| formula | case | functional | Al-N bond length to the leaving ligand in the reactant [Å] | summed Wiberg-Mayer bond order to the departing ligand | compliance-based force constant of the bond that breaks [N/m] | net charge on the dissociating ligand in the undissociated reactant from Bader analysis [e] | electronic dissociation energy to frozen fragments [kJ/mol] |
|---|---|---|---|---|---|---|---|
| gas-phase reaction AlH3(py) → AlH3 + pyridine | py: pyridine | PBE0-D3(BJ) | 2.032 | 0.44 | 124 | 0.01 | 158 |